At the r2SCAN+rVV10 level, Cr(110) (Im-3m)/NiTe<sub>2</sub>(0001) (P-3m1) shows a work of separation (WoS) of 2.25 J/m^2, a smallest cross-interface atomic separation of 2.61 Å and a CPD of -0.07 eV.
At the r2SCAN+rVV10 level, Pt<sub>3</sub>Si(10-1) (C2/m)/LaSeF(10-10) (P6<sub>3</sub>/mmc) (remark: this method failed a lab check: work of separation) shows a work of separation (WoS) of 0.45 J/m^2.
According to r2SCAN+rVV10, LiZn(110) (Fd-3m)/AgInSe<sub>2</sub>(110) (I-42d) (remark: this method failed a lab check: work of separation) has a work of separation (WoS) of 1.57 J/m^2.
According to r2SCAN+rVV10, PdGa(100) (P2<sub>1</sub>3)/RuAl(100) (Pm-3m) has a work of separation (WoS) of 4.62 J/m^2, a smallest cross-interface atomic separation of 2.47 Å and a CPD of 0.03 eV.
At the r2SCAN+rVV10 level, Zn(0001) on top of CrB-structured NbB(010) shows an interfacial cleavage energy of 3.18 J/m^2, a work of adhesion W<sub>ad</sub> (at most 2γ_metal) of 1.15 J/m^2, a wetting angle θ of 0 deg and a separation between the metal and substrate slabs of 2.12 Å.
At the r2SCAN+rVV10 level, Pm-3m SrHg(110) on P-31m Ta2N(10-10) shows a work of separation (WoS) of 2.15 J/m^2, a smallest cross-interface atomic separation of 2.68 Å and a CPD of -1.27 eV.
According to r2SCAN+rVV10, MoO<sub>3</sub>(100) (Pnma)/MgO<sub>2</sub>H<sub>2</sub>(0001) (P-3m1) has a work of separation (WoS) of 0.31 J/m^2, a smallest cross-interface atomic separation of 2.18 Å and an interface dipole of 2.53 eV.
At the r2SCAN+rVV10 level, R-3m SrNiF6(10-10) on Pnma CuSbS2(001) shows a work of separation (WoS) of 0.82 J/m^2, a smallest cross-interface atomic separation of 2.09 Å and an interface dipole of 3.09 eV.